Crystal; Case; Functional; Remark; Electron affinity measured from the bulk EC to the mean of the two surface vacuum levels [eV]
freestanding (1̄11)-oriented monoclinic HfO₂ (P21/c) thin film with a thickness of 2 cation layers; with 4 × (O replaced by 2 F) on each face per 44 Å² cell; r2SCAN+rVV10; "not checked against measurements; it may have no barrier to the lower form; only metastable; the k-mesh can miss a band edge"; 5.54
t-Hf₀.₅Zr₀.₅O₂ (110) slab in vacuum (P42/nmc, 6 cation layers); indexed on a 3.6 × 3.6 × 5.2 Å cell, Hf and Zr in alternate planes, 1×2 cell, bare, held to its symmetry; r2SCAN+rVV10; "not checked against measurements; keeps its phase only while its symmetry is held; the k-mesh can miss a band edge"; 3.69